formula	symmetry	method	magnitude of the Cr quadrupole coupling constant [MHz]	frequency of the uppermost Cr NQR line [MHz]	electric field gradient (EFG) Vzz at tin nuclei [×10²¹ V/m²]	EFG asymmetry parameter η at the Sn site
BeCrSnF6	P1	r2SCAN+U+rVV10	13.5	6.76	-20.2	0.37